Simulation summary

When AuIn3O6 (P-1, #2) is calculated with r2SCAN+D3(BJ), the direction-averaged hole mass mh (harmonic mean) is 1.212 m_e.